First-principles data

Task: estimate the r2SCAN+rVV10 result for the (11-20) surface of Ta3Ru4Al (R-3m) (6.6 Å film).
Answer: average DOS within approximately ±0.2 eV of the Fermi level 0.547 states/eV per atom

Q: What does HISS give for the (101̄0) surface of hexagonal Hf₆VAs₂ (P6̄2m, #189) (6.4 Å thick)?
A: The vacuum work function is 3.6 eV.